## BeZnGeSiAs4 (space group #82)
LDA results
remark: doubtful: it includes the strain energy of another functional's geometry
ΔEf: -0.16 eV per atom

## La5Ga (space group #65)
PBEsol results
remark: doubtful: it relaxed to a cell whose proportions differ from the given one's by over 8%
ΔEf: -0.16 eV per atom

## BaSr2Zn (space group #123)
HSE06 results
ΔEf: -0.05 eV per atom

## Ru3CN2 (space group #38)
vdW-DF2 results
ΔEf: 0.63 eV per atom